Ti3WCN [Imm2], (010) surface, 4.3 Å film by r2SCAN+SOC => work function 3.5 eV
1T-TiSe2 [P-3m1], sheet, 3 layers by optB88-vdW => work function 5.7 eV
niobium monophosphide (NbP) [I4_1md], (1 1 0) face, 3.5 Å thin film by LAK => work function 4.3 eV
dizirconium silicide (Zr2Si) [I4/mcm], (1 0 1) face, 6.2 Å thin film by RPBE => work function 2.7 eV